First-principles data

Within r2SCAN, melt-quenched amorphous Ti42Zr22N36 (remark: a learned potential made the glass) is found to have a harmonic vibrational heat capacity per unit mass at 500 K of 0.509 J/(g K) and a harmonic vibrational heat capacity per unit mass at 600 K of 0.521 J/(g K).

Within r2SCAN+rVV10, melt-quenched amorphous 93Ta2O5·7Lu2O3 (remark: a learned potential made the glass) is found to have a harmonic vibrational heat capacity per unit mass at 500 K of 0.343 J/(g K) and a harmonic vibrational heat capacity per unit mass at 600 K of 0.356 J/(g K).

Within r2SCAN+rVV10, amorphous Al51La33Ta16 oxide (remark: a learned potential made the glass) is found to have a harmonic vibrational heat capacity per unit mass at 500 K of 0.502 J/(g K) and a harmonic vibrational heat capacity per unit mass at 600 K of 0.522 J/(g K).

amorphous B54N46 at 2.716 g/cm³ was studied in r2SCAN+rVV10 (remark: a learned potential made the glass), where its harmonic vibrational heat capacity per unit mass at 100 K equals 0.120 J/(g K), its harmonic vibrational heat capacity per unit mass at 150 K equals 0.285 J/(g K), its harmonic vibrational heat capacity per unit mass at 200 K equals 0.477 J/(g K), its harmonic vibrational heat capacity per unit mass at 250 K equals 0.670 J/(g K), its harmonic vibrational heat capacity per unit mass at room temperature equals 0.850 J/(g K) and its harmonic vibrational heat capacity per unit mass at 400 K equals 1.15 J/(g K).

amorphous Ga34In33Zn33 oxide was studied in r2SCAN+rVV10 (remark: a learned potential made the glass), where its harmonic vibrational heat capacity per unit mass at 100 K equals 0.197 J/(g K), its harmonic vibrational heat capacity per unit mass at 150 K equals 0.284 J/(g K), its harmonic vibrational heat capacity per unit mass at 200 K equals 0.350 J/(g K), its harmonic vibrational heat capacity per unit mass at 250 K equals 0.399 J/(g K), its harmonic vibrational heat capacity per unit mass at room temperature equals 0.434 J/(g K) and its harmonic vibrational heat capacity per unit mass at 400 K equals 0.479 J/(g K).

Within r2SCAN+rVV10, amorphous In80Sn20 oxide (remark: a learned potential made the glass) is found to have a harmonic vibrational heat capacity per unit mass at 500 K of 0.417 J/(g K) and a harmonic vibrational heat capacity per unit mass at 600 K of 0.429 J/(g K).

a-Fe68Co11B21 was studied in r2SCAN (remark: a learned potential made the glass), where its harmonic vibrational heat capacity per unit mass at 100 K equals 0.228 J/(g K), its harmonic vibrational heat capacity per unit mass at 150 K equals 0.329 J/(g K), its harmonic vibrational heat capacity per unit mass at 200 K equals 0.391 J/(g K), its harmonic vibrational heat capacity per unit mass at 250 K equals 0.430 J/(g K), its harmonic vibrational heat capacity per unit mass at room temperature equals 0.456 J/(g K) and its harmonic vibrational heat capacity per unit mass at 400 K equals 0.486 J/(g K).

melt-quenched amorphous C76H24 (density 2.646 g/cm³) was studied in r2SCAN+rVV10 (remark: a learned potential made the glass; the glass is under strong stress), where its harmonic vibrational heat capacity per unit mass at 100 K equals 0.0868 J/(g K), its harmonic vibrational heat capacity per unit mass at 150 K equals 0.216 J/(g K), its harmonic vibrational heat capacity per unit mass at 200 K equals 0.376 J/(g K), its harmonic vibrational heat capacity per unit mass at 250 K equals 0.553 J/(g K), its harmonic vibrational heat capacity per unit mass at room temperature equals 0.735 J/(g K) and its harmonic vibrational heat capacity per unit mass at 400 K equals 1.08 J/(g K).

melt-quenched amorphous As45Se35S20 was studied in r2SCAN+rVV10 (remark: a learned potential made the glass), where its harmonic vibrational heat capacity per unit mass at 100 K equals 0.239 J/(g K), its harmonic vibrational heat capacity per unit mass at 150 K equals 0.292 J/(g K), its harmonic vibrational heat capacity per unit mass at 200 K equals 0.319 J/(g K), its harmonic vibrational heat capacity per unit mass at 250 K equals 0.335 J/(g K), its harmonic vibrational heat capacity per unit mass at room temperature equals 0.344 J/(g K) and its harmonic vibrational heat capacity per unit mass at 400 K equals 0.354 J/(g K).

amorphous In72Sn22Zn6 oxide was studied in r2SCAN+rVV10 (remark: a learned potential made the glass), where its harmonic vibrational heat capacity per unit mass at 100 K equals 0.166 J/(g K), its harmonic vibrational heat capacity per unit mass at 150 K equals 0.240 J/(g K), its harmonic vibrational heat capacity per unit mass at 200 K equals 0.297 J/(g K), its harmonic vibrational heat capacity per unit mass at 250 K equals 0.338 J/(g K), its harmonic vibrational heat capacity per unit mass at room temperature equals 0.367 J/(g K) and its harmonic vibrational heat capacity per unit mass at 400 K equals 0.403 J/(g K).

Within r2SCAN+rVV10, melt-quenched amorphous 88.9TiO2·11.1Nb2O5 (remark: a learned potential made the glass) is found to have a harmonic vibrational heat capacity per unit mass at 500 K of 0.750 J/(g K) and a harmonic vibrational heat capacity per unit mass at 600 K of 0.778 J/(g K).

a-Co38Fe38B24 was studied in r2SCAN (remark: a learned potential made the glass), where its harmonic vibrational heat capacity per unit mass at 100 K equals 0.228 J/(g K), its harmonic vibrational heat capacity per unit mass at 150 K equals 0.329 J/(g K), its harmonic vibrational heat capacity per unit mass at 200 K equals 0.392 J/(g K), its harmonic vibrational heat capacity per unit mass at 250 K equals 0.432 J/(g K), its harmonic vibrational heat capacity per unit mass at room temperature equals 0.458 J/(g K) and its harmonic vibrational heat capacity per unit mass at 400 K equals 0.489 J/(g K).